Formula	Symmetry	Case	Functional	Remark	Result
K₆ZnS₄	P6₃mc	S-site As (7-fold site), As doping level: 6.25%	HSE06 hybrid DFT	doubtful	calculated width of the largest electronic gap close to E_F 1.202 eV
ScInN₂	P4/mmm	neutral missing Sc atom, simulation box of 32 atoms	HSE06 hybrid DFT	-	calculated width of the largest electronic gap close to E_F 1.286 eV; calculated occupied-unoccupied gap 0.000 eV; max. atomic spin moment m_s 0.133 μB
SnPtSe₄	P2/m	-	PBE+D3(BJ)	-	lattice parameter a 5.355 Å; lattice parameter b 3.823 Å; lattice constant c 6.589 Å; mass per unit volume 7.754 g cm⁻³; average nearest-neighbor distance ⟨d_NN⟩ 2.567 Å; β (conventional cell) 90.95 degrees
AgCuAl₃	P3m1	(112̄0) face, film thickness 8.5 Å	GGA-PBE	-	average nearest-neighbor distance ⟨d_NN⟩ 2.550 Å; slab thickness between the outermost nuclei 6.776 Å; minimum atomic pair distance r_min 2.472 Å
Hf₂ZrTiO₈	P1	-	GGA-PBEsol	-	static relative permittivity 22.5
B20 MnSi	P213	(001) surface, 9.1 Å film	GGA-PBE	-	surface energy γ 2.04 J/m^2
rubidium auride	Pm3̄m	Rb-site Ba, Ba doping level: 12.5%	r2SCAN meta-GGA	-	lattice parameter a 4.085 Å; ⟨d⟩ from the doped site to its 8 NNs 3.363 Å; ΔV_atom/V_atom -1.072 %
ScTi3N4	Cmmm	C substituting for N (next to 1 Sc and 5 Ti), 6.25% C	GGA-PBEsol	-	density of states N(E) averaged over approximately E_F ± 0.4 eV 0.353 states/eV per atom
Y₂CaSe₄	Fd3̄m	-	GGA-PBE	-	volume per atom 31.0 Å3/atom
LaY₂LuO₆	P3m1	(112̄0) face, film thickness 7.4 Å	RPBE	-	EA 0.69 eV
Na3AuS2	R-3c	Zn substituting for Au, 1 in 4	GGA-PBEsol	doubtful	⟨d⟩ from the doped site to its 2 NNs 2.217 Å
Ba₂TiSnO₆	Fm3̄m	-	rigid-ion Morse (force field)	-	volume per atom 13.4 Å3/atom